DFT results

* Ru(0001) with 1 ML of H in fcc sites, surface Ru atom (bonded to 4 H and 9 Ru, and to Si of the adsorbate; 0.3 Å above the adsorbate-free surface's top heavy atom; one of 2 alike) beside intact adsorbed SiH2(NEt2)2, surface coverage 0.63 nm⁻²: PBEsol ΔSCF on r2SCAN+rVV10 geometries (remark: its lab check passed, but had no case like this; at best metastable, as a reacted form is lower) Ru 3d5/2 core-level binding energy (CLBE, Fermi-level reference, aligned to one measured peak) 279.92 eV, Ru 3d5/2 core-level shift with respect to the substrate line -0.07 eV